{"compound": "Pd3P in contact with 4H-SiC (000-1)", "method": "r2SCAN meta-GGA", "interface energy [J/m²]": 1.11}
{"compound": "LaPt2 on ZnO(10-10)", "method": "r2SCAN meta-GGA", "interface energy [J/m²]": -1.08}
{"compound": "La3Se4 on SiGe(001)", "method": "r2SCAN meta-GGA", "interface energy [J/m²]": 0.69}
{"compound": "Sc3RuC4 in contact with diamond (111)", "method": "r2SCAN meta-GGA", "interface energy [J/m²]": 2.56}
{"compound": "ZrSi in contact with Si (110), with segregated Ga", "method": "r2SCAN meta-GGA", "interface energy [J/m²]": 1.28}
{"compound": "Re in contact with InGaP2 (110)", "method": "r2SCAN meta-GGA", "interface energy [J/m²]": 1.39}
{"compound": "FeB4 in contact with Ge (001)", "method": "r2SCAN meta-GGA", "interface energy [J/m²]": 1.71}
{"compound": "Pt2Ga3 in contact with AlSb (001)", "method": "r2SCAN meta-GGA", "interface energy [J/m²]": 0.30}
{"compound": "ScSi on Si(001), with segregated N", "method": "r2SCAN meta-GGA", "interface energy [J/m²]": 0.70}
{"compound": "Sr in contact with CdS (0001)", "method": "r2SCAN meta-GGA", "interface energy [J/m²]": -4.79}
{"compound": "TaNi3 in contact with CdTe (001)", "method": "r2SCAN meta-GGA", "interface energy [J/m²]": 1.24}
{"compound": "ErSb on Ga2AsSb(001)", "method": "r2SCAN meta-GGA", "interface energy [J/m²]": 0.47}
{"compound": "NiZn in contact with ZnO (000-1)", "method": "r2SCAN meta-GGA", "interface energy [J/m²]": 1.40}
{"compound": "PdSi in contact with GaP (001)", "method": "r2SCAN meta-GGA", "interface energy [J/m²]": 0.95}
{"compound": "ScZn on InAlAs2(001)", "method": "r2SCAN meta-GGA", "interface energy [J/m²]": -0.46}
{"compound": "Au in contact with ZnO (0001)", "method": "r2SCAN meta-GGA", "interface energy [J/m²]": 1.04}
{"compound": "TiCu2Al in contact with ZnSe (001)", "method": "r2SCAN meta-GGA", "interface energy [J/m²]": 0.85}
{"compound": "Cr on H-terminated diamond(111)", "method": "r2SCAN meta-GGA", "interface energy [J/m²]": 2.54}
{"compound": "Ca5Si3 on Si(111), with segregated Te", "method": "r2SCAN meta-GGA", "interface energy [J/m²]": -0.33}
{"compound": "AuSn on ZnO(10-10)", "method": "r2SCAN meta-GGA", "interface energy [J/m²]": -0.01}
{"compound": "Hf2Si on Si(110), with segregated Pt", "method": "r2SCAN meta-GGA", "interface energy [J/m²]": 0.37}
{"compound": "Au2Ga on AlAs(110)", "method": "r2SCAN meta-GGA", "interface energy [J/m²]": 0.46}
{"compound": "TaB in contact with GaN (10-10)", "method": "r2SCAN meta-GGA", "interface energy [J/m²]": 2.00}
{"compound": "Ag3Sn in contact with AlN (0001)", "method": "r2SCAN meta-GGA", "interface energy [J/m²]": 2.00}